When B2 ScCu (space group No. 221) (no spin) is calculated with r2SCAN meta-GGA, the E_form is -0.3 eV/atom.

When Y₂PdZn₁₆ (space group No. 160) is calculated with r2SCAN meta-GGA, the E_form is -0.3 eV/atom.

When a La₃SbP₂(0 0 1) slab (space group No. 71) is calculated with r2SCAN+rVV10, the surface energy is 0.7 J m⁻².

When interstitial H in ZrTaC2 (space group I41/amd) is calculated with r2SCAN meta-GGA, the single-atom hydrogen binding energy in the host is -1.50 eV, the ΔV on adding one H atom is 3.1 Å^3 and the M_tot(host cell + one H atom) − M_tot(host cell) is 0.00 μ_B.

When Sr₃Ca₂V₃O₁₃ (space group No. 2) is calculated with r2SCAN+U, the theoretical smallest direct band-gap energy Eg,dir is 2.56 eV.

When the (0001) surface of Mo19N27 (space group P31m) (slab: large) is calculated with RPBE, the F adsorption energy (RPBE) is 1.30 eV.

We ran r2SCAN+rVV10 on the (112) surface of Pb15MoS16 (space group I4/mmm) and found that its surface energy is 0.5 J m⁻².

When Pt₃In₅ (space group No. 12) (vacancy: Pt1) is calculated with r2SCAN, with the LDA for the positron (remark: may be too large), the share of the positron within 2 Å of the missing Pt1 is 35 %.

When EuHg6P16Se (space group P1) is calculated with r2SCAN+rVV10, the atomic volume is 22 A^3/atom.

We ran r2SCAN+rVV10 on CsIn₂Te₄ (space group No. 12) and found that its atomic volume is 42 A^3/atom.

When K₂CN₂ (dipotassium cyanamide) (space group No. 12) is calculated with r2SCAN meta-GGA, the volumetric mass density is 2.19 g/cm^3, the energy relative to competing phases is -161 meV per atom and the crystal binding energy relative to isolated atoms is 4.38 eV/atom.

We ran r2SCAN meta-GGA on a (0 1 1)-oriented surface of RuSi (ruthenium monosilicide) (space group No. 62) and found that its workfunction is 4.7 eV.

We ran r2SCAN meta-GGA on Ag₂₄BeSi₇O₃₂ (space group No. 146) (remark: the magnetic order is undecided) and found that its net magnetization is 0.1 μB/atom.

When Mg₂HgTe₃ (space group No. 9) is calculated with the study of doping limits (r2SCAN+rVV10, against HSE06's band edges), the n-type doping limit (E_CBM − EF) is 0.30 eV and the p-type dopability limit above the valence band edge is 0.25 eV.

We ran r2SCAN+rVV10 on Co₃Se₄ (tricobalt tetraselenide) (space group No. 164) and found that its volumetric mass density is 7.15 g/cm^3, its energy relative to competing phases is 81 meV per atom, its crystal binding energy relative to isolated atoms is 3.95 eV/atom and its N(EF) is 0.27 per eV per atom. Measurements on Co3Se4 (bornhardtite, Fd-3m) find a density of 6.166 g/cm³ (calculated from X-ray cell).

We ran r2SCAN meta-GGA on Ba2GaNbO6 (space group Fm-3m) and found that its atomic volume is 13 A^3/atom.